crystal  space group  system  functional  result
BaTaN2  R-3m  -  r²SCAN  electronic DOS in a window of about ±0.2 eV centered on the Fermi energy 0.354 states/eV per atom; average Fermi velocity 5.933 10⁵ m/s
Sc2IrNi3  R-3m  -  LDA (VWN)  electronic DOS in a window of about ±0.2 eV centered on the Fermi energy 0.957 states/eV per atom
Ca3Cd2As4  C2/m  at the lattice parameters of Ca3Cd2P4  PBEsol  electronic DOS in a window of about ±0.2 eV centered on the Fermi energy 0.153 states/eV per atom
Mg2Co3Ga  R-3m  -  r2SCAN+rVV10  electronic DOS in a window of about ±0.2 eV centered on the Fermi energy 0.330 states/eV per atom; near-EF spin polarization -23.38 %; largest atomic spin magnetic moment 1.603 μ_B
Ta2VCN2  Cm  -  PBEsol  electronic DOS in a window of about ±0.2 eV centered on the Fermi energy 0.532 states/eV per atom; G_Hill 213.7 GPa; E_VRH 528.8 GPa; product of resistivity and electron mean free path, averaged over directions 13.11 10⁻¹⁶ Ω m²; νH 0.237; speed of sound (longitudinal, polycrystalline) 7.085 km/s
LaPt2Ga  R-3m  -  r2SCAN+SOC  electronic DOS in a window of about ±0.2 eV centered on the Fermi energy 0.500 states/eV per atom; average Fermi velocity 5.425 10⁵ m/s
TaOs2In  Fm-3m  -  r2SCAN+rVV10  electronic DOS in a window of about ±0.2 eV centered on the Fermi energy 0.035 states/eV per atom
Nb3VC2Si2  Pm  -  HSE06  electronic DOS in a window of about ±0.2 eV centered on the Fermi energy 0.373 states/eV per atom
molybdenum diarsenide  C2/m  biaxially strained by +1.6% in the (001) plane  r2SCAN+SOC  electronic DOS in a window of about ±0.2 eV centered on the Fermi energy 0.377 states/eV per atom
Ra2ZnSO6  Fm-3m  -  r²SCAN  electronic DOS in a window of about ±0.2 eV centered on the Fermi energy 0.342 states/eV per atom
CeCuSeTe  R-3m  -  PBEsol  electronic DOS in a window of about ±0.2 eV centered on the Fermi energy 2.614 states/eV per atom; near-EF spin polarization 91.34 %; largest atomic spin magnetic moment 0.820 μ_B
MnNi2Al3  P4/mmm  -  HSE06  electronic DOS in a window of about ±0.2 eV centered on the Fermi energy 0.302 states/eV per atom; near-EF spin polarization -10.90 %; largest atomic spin magnetic moment 3.796 μ_B